1. NiAu4Zn2 (I4/mmm): r²SCAN calculated fundamental gap including spin–orbit effects 0.00 eV
2. La3Pd7B2 (R-3m): r²SCAN CIE 1976 lightness 76, CIELAB a* 3, colour coordinate b* 2, C*ab 3
3. Pt6AuAl (P4/mmm): r²SCAN unscreened Drude plasma frequency ħω_p 5.77 eV, lowest of the three principal unscreened plasma energies 5.36 eV, plasmonic quality factor −ε1/ε2 at 633 nm 0.43, solar absorptance at zero transmittance 30 %, T_lum (film thickness 10 nm) 20 %, width of the hyperbolic frequency range 0.00 eV
4. CsC4O3N2H4I (P-1): r²SCAN cesium 5p occupation number per atom 6.0, Cs 5p-band center vs. VBM (occupied states) -6.97 eV, carbon 2p occupation number per atom 2.1, C 2p-band center vs. VBM (occupied states) -6.82 eV, oxygen 2p occupation number per atom 4.6, O 2p-band center vs. VBM (occupied states) -4.13 eV